DFT results

| Formula | Space group | System | Theory | Remark | Result |
|---|---|---|---|---|---|
| W2NbTaSSe7 | Pm, no. 6 | - | DFT (LDA) | - | electronic density of states near the Fermi level (within about 0.4 eV) 0.358 states/eV per atom |
| CsCl-type CoSi | Pm-3m | Pt substituting for Co, 6.25% Pt | DFT (LDA) | - | electronic density of states near the Fermi level (within about 0.4 eV) 0.817 states/eV per atom; DOS spin polarization near EF -11.12 %; M_tot per cell 2.432 μ_B; maximum atom-resolved spin moment 0.209 μ_B |
| Ti3GaO6 | R3 | - | DFT (PBEsol) | - | electronic density of states near the Fermi level (within about 0.4 eV) 0.588 states/eV per atom; DOS spin polarization near EF 4.84 %; maximum atom-resolved spin moment 0.178 μ_B; ΔH_mix relative to Ga2O3 (R-3c) and Ti2O3 (R-3c) 78.86 meV atom⁻¹ |
| NbWSSe3 | P3m1 | - | r2SCAN+rVV10 | - | electronic density of states near the Fermi level (within about 0.4 eV) 0.394 states/eV per atom |
| Ba2TaZrO6 | P4/mmm | neutral Ba vacancy, 30-atom cell | DFT (PBEsol) | - | electronic density of states near the Fermi level (within about 0.4 eV) 0.095 states/eV per atom |
| Nb5TaAs3P3 | Cm, no. 8 | Si(As) (next to 4 Nb and 2 Ta), dopant: Si, 16.7% | DFT (PBEsol) | - | electronic density of states near the Fermi level (within about 0.4 eV) 0.301 states/eV per atom |
| W2Ta2Se7Te | P1, no. 1 | I(Se) (site 6 of 7), 1 out of 14 | optB88-vdW | - | electronic density of states near the Fermi level (within about 0.4 eV) 0.379 states/eV per atom |
| TiZr2N3 | P-3m1, no. 164 | Ta(Zr), 1 out of 8 | DFT (PBE) | - | electronic density of states near the Fermi level (within about 0.4 eV) 0.347 states/eV per atom |
| SnFe6Ge2Si3 | P3m1, no. 156 | - | DFT (r2SCAN) | - | electronic density of states near the Fermi level (within about 0.4 eV) 0.605 states/eV per atom; DOS spin polarization near EF -16.04 %; maximum atom-resolved spin moment 2.044 μ_B |
| MgGePb2N4 | I-4 | Li substituting for Ge, 1 in 4 | DFT (PBEsol) | - | electronic density of states near the Fermi level (within about 0.4 eV) 0.231 states/eV per atom |
| SnMo6S8 | R-3, no. 148 | Cl(S) (3-fold site), 1 out of 16 | DFT (LDA) | doubtful | electronic density of states near the Fermi level (within about 0.4 eV) 0.412 states/eV per atom |
| Sn2Si3 | Cm, no. 8 | neutral Sn(Si) (site 6 of 6), 30-site supercell | DFT (PBEsol) | - | electronic density of states near the Fermi level (within about 0.4 eV) 0.140 states/eV per atom |
| Cu5Ca | P6/mmm, no. 191 | Ta(Ca), dopant: Ta, 16.7% | DFT (PBEsol) | - | electronic density of states near the Fermi level (within about 0.4 eV) 0.458 states/eV per atom |
| Y3Pd4 | R-3 | neutral Y-on-Pd antisite (site 2 of 3), 28-atom cell | DFT (PBEsol) | - | electronic density of states near the Fermi level (within about 0.4 eV) 0.573 states/eV per atom |
| C15 V2Zr | Fd-3m, no. 227 | - | DFT (PBE) | - | electronic density of states near the Fermi level (within about 0.4 eV) 1.702 states/eV per atom |
| PbSiGe2 | R3m, no. 160 | Sb(Ge) (next to 1 Pb and 3 Si), 1 out of 14 | r2SCAN+SOC | - | electronic density of states near the Fermi level (within about 0.4 eV) 0.181 states/eV per atom |
| TiZr3SSe7 | P3m1 | Sb substituting for Se (site 5 of 7), 1 in 21 | PBE+D3(BJ) | - | electronic density of states near the Fermi level (within about 0.4 eV) 0.329 states/eV per atom |
| GaAuMg | P31m, no. 157 | Ag(Au) (next to 6 Ga and 3 Mg), 1 out of 9 | DFT (LDA) | - | electronic density of states near the Fermi level (within about 0.4 eV) 0.281 states/eV per atom |
| FeMgB4 | P6/mmm, no. 191 | Mn(Mg), 1 out of 4 | DFT (PBE) | - | electronic density of states near the Fermi level (within about 0.4 eV) 0.443 states/eV per atom; DOS spin polarization near EF -18.88 %; M_tot per cell 11.63 μ_B; maximum atom-resolved spin moment 2.291 μ_B |
| GaIn3Te3Se | Immm, no. 71 | - | optB86b-vdW | - | electronic density of states near the Fermi level (within about 0.4 eV) 0.411 states/eV per atom |
| Pd6Bi3SbSe4 | Cm | - | DFT (PBE) | - | electronic density of states near the Fermi level (within about 0.4 eV) 0.340 states/eV per atom; ΔH_mix relative to Pd3Bi2Se2 (C2/m) and Pd3Sb2Se2 (C2/m) -7.187 meV atom⁻¹ |
| Hf4Ti3IrSi8 | Pm | - | DFT (PBEsol) | - | electronic density of states near the Fermi level (within about 0.4 eV) 0.447 states/eV per atom |
| PbGaTi6 | P-6m2, no. 187 | - | DFT (PBE) | - | electronic density of states near the Fermi level (within about 0.4 eV) 1.220 states/eV per atom |
| TaAgS3 | Cmcm, no. 63 | neutral Ag(Ta), 30-site supercell | DFT (PBE) | - | electronic density of states near the Fermi level (within about 0.4 eV) 0.219 states/eV per atom |